Ga7AlP2As6 (space group R3)
functional: GFN1-xTB (tight binding)
second-order elastic constant C44: 36.06 GPa
Hill-averaged Poisson ratio: 0.248
empirically estimated Vickers hardness: 5.309 GPa
aggregate compressional wave velocity V_P: 4.593 km s⁻¹
transverse sound velocity v_t of the polycrystalline aggregate: 2.658 km s⁻¹
θ_D from the mean sound velocity: 316.3 K

platinum selenide (PtSe) (space group #225)
functional: WC
second-order elastic constant C44: 10.47 GPa
Hill-averaged Poisson ratio: 0.400

cesium sodium fluoride (CsNaF₂) (space group #166)
functional: SevenNet-0+D3(BJ) (machine-learned potential)
second-order elastic constant C44: 19.05 GPa

NbSi7C8 (space group P3m1)
functional: SevenNet-l3i5 (machine-learned potential)
second-order elastic constant C44: 72.11 GPa
Hill-averaged Poisson ratio: 0.285
aggregate compressional wave velocity V_P: 9.608 km s⁻¹
transverse sound velocity v_t of the polycrystalline aggregate: 5.271 km s⁻¹
θ_D from the mean sound velocity: 788.4 K